Task: estimate the r2SCAN result for MnPd6Ge (P4/mmm, No. 123).
Answer: ρλ along the worst axis 13.8 ×10⁻¹⁶ Ω m² and degree of transport spin polarisation 3 %

Q: What does r2SCAN+rVV10 give for C12H19N3O4 (Pc, No. 7)?
A: The average electron effective mass is 14.00 m_e.